Calculated properties

Formula; Theory; Remark; Result
amorphous silicon potassium sodium magnesium oxide (Si0.5K0.26Na0.18Mg0.06O1.28); r2SCAN+rVV10; a learned potential made the glass; "mass per unit volume 2.410 g/cm3; elastic modulus (E) 45.1 GPa; average cation coordination 4.93; avg. bond length 2.230 Å; per-atom formation energy -2.74 eV per atom"
amorphous zinc germanium tungsten oxide (Zn0.71Ge0.15W0.14O1.43); r2SCAN+rVV10; a learned potential made the glass; "mass per unit volume 5.782 g/cm3; elastic modulus (E) 82.1 GPa; average cation coordination 4.38; avg. bond length 1.931 Å; per-atom formation energy -1.78 eV per atom"
amorphous HfSiON (30 at.% Hf, 8.5 at.% Si, 30.8 at.% O and 30.8 at.% N); r2SCAN+rVV10; a learned potential made the glass; "mass per unit volume 8.547 g/cm3; elastic modulus (E) 162 GPa; average cation coordination 5.48; avg. bond length 2.067 Å; per-atom formation energy -2.52 eV per atom"
amorphous Si48.5Al40.5Y11 oxide; a learned potential; -; "density (d) 2.784 g/cm3; total atomic number density 73.90 atoms/nm³; mean coordination of the cations 4.368"
amorphous Co85B15; r²SCAN; a learned potential made the glass; "mass per unit volume 8.528 g/cm3; mean coordination 12.3; avg. bond length 2.431 Å; per-atom formation energy 0.0629 eV per atom"
amorphous silicon sodium oxide (Si0.75Na0.25O1.625); r2SCAN+rVV10; a learned potential made the glass; "mass per unit volume 2.393 g/cm3; elastic modulus (E) 59.7 GPa; average cation coordination 4.29; avg. bond length 1.869 Å; per-atom formation energy -2.87 eV per atom"
amorphous titanium bismuth tungsten oxide (Ti0.61Bi0.29W0.1O1.955); r2SCAN+rVV10; a learned potential made the glass; "mass per unit volume 5.888 g/cm3; elastic modulus (E) 79.3 GPa; average cation coordination 5.65; avg. bond length 2.062 Å; per-atom formation energy -2.69 eV per atom"
amorphous Se-P (11 at.% P, balance Se); r2SCAN+rVV10; a learned potential made the glass; "mass per unit volume 4.030 g/cm3; elastic modulus (E) 12.7 GPa; mean coordination 2.12; avg. bond length 2.333 Å; per-atom formation energy 0.0679 eV per atom"
amorphous Se-As-Sb-Si (27 at.% As, 20 at.% Sb and 8 at.% Si, balance Se); r2SCAN+rVV10; a learned potential made the glass; "mass per unit volume 4.635 g/cm3; elastic modulus (E) 17.4 GPa; mean coordination 2.67; avg. bond length 2.513 Å; per-atom formation energy -0.132 eV per atom"
amorphous GaGe2Sb4S3; r2SCAN+rVV10; a learned potential made the glass; "mass per unit volume 4.886 g/cm3; elastic modulus (E) 36.9 GPa; mean coordination 3.14; avg. bond length 2.575 Å; per-atom formation energy -0.136 eV per atom"
amorphous Si60La30Al10 oxide; a learned potential; -; "density (d) 3.617 g/cm3; total atomic number density 67.76 atoms/nm³; mean coordination of the cations 4.922"
amorphous IGTO (Sn:In:Ga = 65:25:10); r2SCAN+rVV10; a learned potential made the glass; "mass per unit volume 6.595 g/cm3; elastic modulus (E) 126 GPa; average cation coordination 5.75; avg. bond length 2.078 Å; per-atom formation energy -1.78 eV per atom"
amorphous Te-Se-Ge (35 at.% Se and 20 at.% Ge, balance Te); r2SCAN+rVV10; a learned potential made the glass; "mass per unit volume 4.938 g/cm3; elastic modulus (E) 17.6 GPa; mean coordination 2.47; avg. bond length 2.555 Å; per-atom formation energy -0.0429 eV per atom"
amorphous Fe-B-P (13 at.% B and 5 at.% P, balance Fe); r²SCAN; a learned potential made the glass; "mass per unit volume 7.314 g/cm3; mean coordination 12.3; avg. bond length 2.509 Å; per-atom formation energy 0.00769 eV per atom"
amorphous Hf57Al43 oxide; r2SCAN+rVV10; a learned potential made the glass; "mass per unit volume 7.380 g/cm3; elastic modulus (E) 155 GPa; average cation coordination 5.75; avg. bond length 2.003 Å; per-atom formation energy -3.53 eV per atom"
amorphous W-B (29 at.% B, balance W); r²SCAN; a learned potential made the glass; "mass per unit volume 16.70 g/cm3; mean coordination 12.0; avg. bond length 2.674 Å; per-atom formation energy 0.108 eV per atom"